First-principles data

formula, space group, functional, result
Ti2CrPt, P4/mmm, r2SCAN meta-GGA, site moments (Ti) -0.35 μB; site moments (Cr) 1.22 μB
CuF4Na2, No. 14, r2SCAN meta-GGA, site moments (Cu) 0.77 μB
Cl6CrMgSn, No. 9, r²SCAN+U+rVV10, site moments (Cr) 3.44 μB
Ag6ThF12, R-3, r2SCAN meta-GGA, site moments (Ag) 0.22 μB